We ran r²SCAN on Ca2MgTcO6 in P21/c, no. 14 and found that its nearest-neighbour bond length d(Tc–O) is 1.88 angstrom, its nearest-neighbour bond length d(Mg–O) is 2.04 angstrom and its nearest-neighbour bond length d(Ca–O) is 2.32 angstrom.
We ran r²SCAN on CaPdCuAl in R3m, no. 160 and found that its nearest-neighbour bond length d(Pd–Al) is 2.51 angstrom, its nearest-neighbour bond length d(Cu–Al) is 2.53 angstrom and its nearest-neighbour bond length d(Ca–Cu) is 2.89 angstrom.